Calculated properties

DFT-r2SCAN gives C₁₀H₂₀MgO₁₂ (#2) (remark: doubtful) a hole mass (harmonic mean over directions) of 4.394 m_e. DFT-r2SCAN predicts that In₂B₃N₅ (#119) (at 4 GPa) (remark: doubtful) has a hole mass (harmonic mean over directions) of 0.515 m_e. DFT-r2SCAN gives Al₂Ge₂O₇ (#12) (at 9 GPa) (remark: doubtful) a hole mass (harmonic mean over directions) of 1.734 m_e. rev-vdW-DF2 predicts that Sc₄Se₃Te₃ (#166) ((0001)-plane biaxial strain: +1.5%) has a hole mass (harmonic mean over directions) of 0.292 m_e, an energy relative to the unstrained cell of 3.436 meV/atom and a mean in-plane stress, positive in tension of 1.412 GPa. rev-vdW-DF2 predicts that TiW₂S₈ (#164) (remark: doubtful: the gap is so narrow that the bands may be inverted) has a hole mass (harmonic mean over directions) of 0.706 m_e. HSE12s gives YCuS₂ (#12) (in the unit cell of YCuSe₂) (remark: doubtful) a hole mass (harmonic mean over directions) of 1.176 m_e. DFT-r2SCAN predicts that CsBH₂F₂ (#115) (Pmm2 ordered phase, 67% dissimilar pairs) has a hole mass (harmonic mean over directions) of 5.613 m_e and an energy relative to the Imm2 order of 4.035 meV/atom. DFT-r2SCAN predicts that CdLa₂MnO₆ (#146) (R3 ordered phase, 57% dissimilar pairs) (remark: doubtful) has a hole mass (harmonic mean over directions) of 1.917 m_e. DFT-r2SCAN predicts that BaC₂ (barium carbide) (#12) has a hole mass (harmonic mean over directions) of 3.955 m_e. DFT-PBEsol gives AlGaS₂Te (#25) ([100], [001] shear strain component = +3%) (remark: doubtful) a hole mass (harmonic mean over directions) of 1.720 m_e. DFT-r2SCAN predicts that HgMgSeTe (#31) has a hole mass (harmonic mean over directions) of 0.432 m_e, a shear modulus (Hill average) of 15.15 GPa, a Young's modulus (Hill average) of 40.71 GPa, a Poisson's ratio (Hill average) of 0.343 and a longitudinal speed of sound in a polycrystal of 3.303 km/s. DFT-PBEsol gives LuWN3 (R3c) (remark: doubtful) a hole mass (harmonic mean over directions) of 0.776 m_e. DFT-PBEsol gives Ba₄CuAuSb₂ (#123) (remark: doubtful: the gap is so narrow that the bands may be inverted) a hole mass (harmonic mean over directions) of 0.130 m_e. r2SCAN+rVV10 gives ZnSnSSe (#186) a hole mass (harmonic mean over directions) of 0.577 m_e and a median energy of the optical transitions of 4.544 eV. PBEsol+D3(BJ) predicts that rhombohedral lanthanum aluminate (remark: doubtful) has a hole mass (harmonic mean over directions) of 1.605 m_e. PBEsol+D3 predicts that CuIn₄AlTe₈ (#111) has a hole mass (harmonic mean over directions) of 0.168 m_e. DFT (LDA) predicts that C₂As₂F₁₂N₂Te₄ (#14) (remark: doubtful) has a hole mass (harmonic mean over directions) of 3.891 m_e. DFT-r2SCAN gives ZnTiO3 (Pnma) (on the lattice of CdTiO3) a hole mass (harmonic mean over directions) of 2.138 m_e and a median energy of the optical transitions of 5.383 eV. DFT (LDA) gives Cs₂PbF₆ (#225) (in the unit cell of Cs₂SnF₆) (remark: doubtful) a hole mass (harmonic mean over directions) of 5.803 m_e. r2SCAN+D3(BJ) predicts that tetragonal calcium titanate perovskite (remark: doubtful) has a hole mass (harmonic mean over directions) of 1.925 m_e. r2SCAN+SOC predicts that HfCrRuAl (F-43m) (remark: doubtful: the gap is so narrow that the bands may be inverted) has a hole mass (harmonic mean over directions) of 0.128 m_e. DFT-r2SCAN predicts that cubic barium titanate (at 16 GPa) (remark: doubtful) has a hole mass (harmonic mean over directions) of 1.131 m_e. GFN1-xTB (tight binding) gives alpha-Si3N4 (P31c) (+5.4% shear strain between [0001] and [11-20]) (remark: doubtful) a hole mass (harmonic mean over directions) of 2.487 m_e. rev-vdW-DF2 gives Mg2HfZrN4 (P2/m) (+2% biaxial strain in the (001) plane) a hole mass (harmonic mean over directions) of 0.498 m_e.